First-principles data

CrNiAl2 [P4/mmm] / SCAN (remark: doubtful: it includes the strain energy of another functional's geometry) / formation energy -0.49 eV per atom
rhombohedral Al2CdO4 [R3m] / LDA (remark: doubtful: it includes the strain energy of another functional's geometry) / formation energy -2.79 eV per atom [experiment: Al2CdO4 (phase not stated): formation enthalpy -458.8 kcal/mol (298 K)]
tetragonal SnCo2Fe5 [I4/mmm] / MS-B86bl (remark: doubtful: it includes the strain energy of another functional's geometry) / formation energy -0.05 eV per atom
orthorhombic CuSbSe [Pmn2_1] / r2SCAN / formation energy -0.11 eV per atom